Simulation summary

wurtzite AlN in P63mc, (11-20) surface, 6.3 Å film
functional: PBE
ionization potential (IP): 5.8 eV
measured: AlN (P63mc): ionisation energy 9.5 eV (air-exposed epitaxial film, unchanged after sputter and anneal, synchrotron ARUPS)

InTe in C2/m, No. 12, (010) surface plane, film thickness 6.7 Å
functional: PBE+D3(BJ)
ionization potential (IP): 4.8 eV

3C-SiC in F-43m, No. 216, (110) surface plane, film thickness: 7.7 Å, termination: H
functional: HSE06@PBE
ionization potential (IP): 5.7 eV

Sb2SeTe2 in R3m, sheet, 2 layers
functional: HSE06
remark: doubtful
ionization potential (IP): 4.7 eV

Ga3PAsSb in P3m1, (11-20) surface, 4.1 Å film
functional: HSEsol
ionization potential (IP): 5.7 eV

NaSbSSe in R3m, No. 160, (11-20) surface plane, film thickness 4.1 Å
functional: HSE06@PBE
ionization potential (IP): 5.2 eV

BaZnO2 in P3121, No. 152, (10-10) surface plane, film thickness 17.0 Å
functional: LDA
ionization potential (IP): 4.5 eV

Al2CS in R3m, No. 160, (11-20) surface plane, film thickness 5.2 Å
functional: PBE
ionization potential (IP): 4.4 eV

rutile HfO2, (100) surface plane, film thickness 4.8 Å
functional: PBE
ionization potential (IP): 7.5 eV

rock-salt SrO in Fm-3m, (110) surface, 3.6 Å film
functional: LDA
ionization potential (IP): 3.5 eV

ordered Mg0.5Cd0.5Se in I-42d, No. 122, (110) surface plane, film thickness 8.5 Å
functional: PBEsol
ionization potential (IP): 6.1 eV

Bi2Te3 in R-3m, No. 166, freestanding sheet, 3 ML
functional: r2SCAN+D3(BJ)
ionization potential (IP): 5.0 eV
measured: Bi2Te3 (R-3m): ionisation energy 5.3 eV (photoemission threshold)

GaAlB2N4 in Cm, No. 8, (010) surface plane, film thickness 7.1 Å
functional: PBE0@PBE
ionization potential (IP): 6.5 eV

MgZnO2 in C2/m, (010) surface, 6.0 Å film
functional: vdW-DF-cx
ionization potential (IP): 4.6 eV

AlInO3 in R3c, No. 161, (11-20) surface plane, film thickness 5.2 Å
functional: PBEsol
ionization potential (IP): 6.5 eV

ordered Sn0.5Si0.5O2 in P21212, No. 18, (010) surface plane, film thickness 4.9 Å
functional: PBEsol
ionization potential (IP): 8.1 eV

β-Ge3N4 in P63/m, No. 176, (0001) surface plane, film thickness 4.6 Å
functional: PBE+D3
ionization potential (IP): 6.1 eV

wurtzite MgTe, (10-10) surface plane, film thickness 12.0 Å
functional: LDA
ionization potential (IP): 6.1 eV

TiWO5 in Pmn21, No. 31, (100) surface plane, film thickness 7.6 Å
functional: revPBE
ionization potential (IP): 6.6 eV

SiO2, (010)-oriented film, thickness of about 9 Å, with substitution of the outermost O by S
functional: PBE
ionization potential (IP): 6.1 eV

zinc-blende Sn0.5Ge0.5, (110) surface plane, film thickness: 8.8 Å, termination: H
functional: PBE
ionization potential (IP): 4.5 eV

BiSbSTe2, sheet
functional: SCAN
ionization potential (IP): 5.3 eV

GaAl2NP2 in I-4m2, No. 119, (100) surface plane, film thickness 7.3 Å
functional: LDA
ionization potential (IP): 5.2 eV

β-Si3N4 in P63/m, (0001) surface, 4.4 Å film
functional: PBE
ionization potential (IP): 5.8 eV